HSE06 hybrid DFT predicts that complex of one oxygen vacancy and 2 hydrogen atoms near the a-Al2O3/a-InGaZnO4 interface (distance from interface 2 into the amorphous InGaZnO4: 1.6 Å) (remark: one site in one model; a metastable level; the glass itself may hold the carrier; the passivant doesn't stay bonded at the defect; this method missed its lab check) has a (+1/0) charge transition level above the a-InGaZnO4 VBM of 2.09 eV. HSE06 hybrid DFT gives Al on Ga's site with added F near the interface of amorphous SiO2 on amorphous InGaZnO4 (model 2) (4.1 Å into the amorphous InGaZnO4 from interface 1) (remark: one site in one model; includes a wider rearrangement of the stack; this method missed its lab check) a (+1/-1) charge transition level above the a-InGaZnO4 VBM of 1.18 eV. r2SCAN meta-GGA gives V_O defect in the interface region of a-HfO2 on a-InGaZnO4 (2.7 Å deep in the a-InGaZnO4 layer measured from interface 1, bonded to 1 Ga, 1 In and 1 Zn) (remark: one site in one model; one charge is only metastable; the glass itself may hold the carrier; the same calculation in HSE06 missed its lab check) a (+1/0) charge transition level above the a-InGaZnO4 VBM of 1.59 eV.